{"formula": "Y6ZrS8", "sg": "Fm-3m", "xc": "r²SCAN", "nearest-neighbour Zr–S distance [Å]": 2.69, "nearest-neighbour Y–S distance [Å]": 2.74}
{"formula": "Ta3Ni2Si", "sg": "Fd-3m", "xc": "r²SCAN", "formation energy from the elements [eV per atom]": -0.4}
{"formula": "Na2MoReO6", "sg": "P21/c, #14", "xc": "r²SCAN+U", "energy above the convex hull [meV/atom]": 4, "ρ_calc [g/cc]": 6.17, "formation enthalpy with spin-orbit coupling [eV per atom]": -2.034}
{"formula": "CuIn4AlSe8", "sg": "P-42m, #111", "xc": "r²SCAN+rVV10", "energy above the convex hull [meV/atom]": 8, "cohesive energy E_c [eV per atom]": 3.55, "ρ_calc [g/cc]": 5.22}
{"formula": "NaPb2InCl6", "sg": "R3, #146", "xc": "r²SCAN+rVV10", "principal component of the electric field gradient at the sodium site [×10²¹ V/m²]": 0.22, "(V_xx − V_yy)/V_zz at the Na site": 0.00, "unsigned quadrupole coupling constant (QCC) of Na [MHz]": 0.560, "highest Na NQR frequency [MHz]": 0.280, "principal component of the electric field gradient at the indium site [×10²¹ V/m²]": 1.20, "(V_xx − V_yy)/V_zz at the In site": 0.00}
{"formula": "C5H18Cl3N5O3RuS", "sg": "P21, #4", "case": "99Ru Mössbauer spectroscopy", "xc": "r²SCAN+rVV10", "Ru IS vs. Ru metal [mm/s]": -0.40, "eQV_zz(Ru) [mm/s]": -0.73, "principal component of the electric field gradient at the ruthenium site [×10²¹ V/m²]": -9.45, "(V_xx − V_yy)/V_zz at the Ru site": 0.90}
{"formula": "LiTl2AgF8", "sg": "P-1, #2", "xc": "HSE", "calculated direct gap E_g^dir [eV]": 1.38, "calculated electronic band gap E_g with SOC included [eV]": 1.21, "calculated direct band gap with SOC [eV]": 1.32}
{"formula": "Sc6MnIn2", "sg": "P-62m", "xc": "r²SCAN", "average Bader charge of Sc [e]": 1.25, "average Bader charge of Mn [e]": -2.99, "average Bader charge of In [e]": -2.25}
{"formula": "SiO2", "sg": "Imma", "xc": "r²SCAN", "modulus of hydrostatic compression [GPa]": 83.5, "experimental value": "SiO2 (amorphous, fused quartz): bulk modulus 36.5 GPa"}
{"formula": "CsCaAlTe3", "sg": "Cmcm", "xc": "r²SCAN+rVV10", "average Bader charge of Cs [e]": 0.79, "average Bader charge of Ca [e]": 1.46, "average Bader charge of Al [e]": 1.94, "average Bader charge of Te [e]": -1.40}
{"formula": "CaY2Ga9", "sg": "P4/mmm", "xc": "r²SCAN", "nearest-neighbour Y–Ga distance [Å]": 3.00, "nearest-neighbour Ca–Ga distance [Å]": 3.01, "first-neighbor distance r(Ga–Ga) [Å]": 3.01}
{"formula": "Cs2NpIr3O12", "sg": "R-3m, #166", "xc": "r²SCAN", "calculated bandgap energy [eV]": 0.0}